Crystal, Symmetry, System, Method, Remark, Result, measured
PdPtSTe, Pmm2, -, revTPSS, doubtful: it includes the strain energy of another functional's geometry, E_f -0.12 eV/atom, -
InTe, "P6₃/mmc, hexagonal", "freestanding sheet, layer number N = 1", r2SCAN+D3(BJ), -, E_f -0.39 eV/atom, -
NbN(1 1 0) surface, "I4₁md, tetragonal", 6.1 Å thin film, DFT (PBEsol), -, E_vac − E_CBM 2.88 eV, -
GaAlN₂(1 0 0) surface, "Pmn2₁, orthorhombic", 7.9 Å thin film, DFT (PBEsol), -, E_vac − E_CBM 3.57 eV, -
SnO₂, -, "P_O in a sheet, dopant: P, 12.5%", DFT-LDA, "doubtful: the cells may be in different spin or electronic states, so their differences needn't come from the stated change", work function φ 6.87 eV, -
SrCdZnAs₂(112̄0) surface, "P3m1, trigonal", 6.5 Å thin film, DFT (PBE), -, E_vac − E_CBM 3.49 eV, -
Pb₃Sn₂S₄Se(112̄0) surface, "R3m, rhombohedral", 6.4 Å thin film, WC, -, E_vac − E_CBM 3.81 eV, -
Mg₂ZnCdW₄O₁₆, "C2, monoclinic", -, DFT (PBE), doubtful: it includes the strain energy of another functional's geometry, excess enthalpy over a mechanical mixture of P2 MgZnW₂O₈ and P2 MgCdW₂O₈ 3.841 meV/atom, -
AuBr, "P4₂/ncm, tetragonal", "Zn_Au, -1.6% (001) epitaxial strain, dopant fraction 1/16", PBE+D3(BJ), -, lattice parameter along the a axis 4.138 Å; lattice constant c 12.70 Å; average of the 2 shortest interatomic distances from the doping site 2.705 Å; volume change per atom 0.827 %, -
Nb₂AsP(0 1 0) surface, "Pc, monoclinic", 4.8 Å thin film, r2SCAN+D3(BJ)-ATM, -, work function φ 4.72 eV, -
VCrH(0 1 0) surface, "Cm, monoclinic", 7.2 Å thin film, MACE-MPA-0 (machine-learned potential), -, surface energy γ 2.78 J m-2, -
Pt₂Ga₃, "P3̄m1, trigonal", -, DFT (PBEsol), -, lattice parameter along the a axis 4.225 Å; lattice constant c 5.260 Å, "a = 4.22, c = 5.17 Å (D5_13)"